Calculated properties

* RuTi (#221), dissolved Ta, Δμi ≤ 0 and vacancy E_f ≥ 0 as the only bounds on the rich limits, no limits from other compounds: RPBE on r2SCAN geometries (remark: the same calculation in r2SCAN missed its lab check; this route is in doubt) activation energy for Ru-vacancy-mediated diffusion at equilibrium under Ru-rich conditions, referenced to the most stable site 9.18 eV, Ti-rich equilibrium activation enthalpy of diffusion via V_Ru, with its most stable site as the zero of energy 4.92 eV
* Ru2Al3 (I4/mmm), dissolved Ca, rich limits set by the pure elements or spontaneous vacancies, ignoring other compounds: optB86b-vdW on r2SCAN geometries (remark: the same calculation in r2SCAN missed its lab check) activation energy for Ru-vacancy-mediated diffusion at equilibrium under Ru-rich conditions, referenced to the most stable site 6.37 eV, Al-rich equilibrium activation enthalpy of diffusion via V_Ru, with its most stable site as the zero of energy 2.94 eV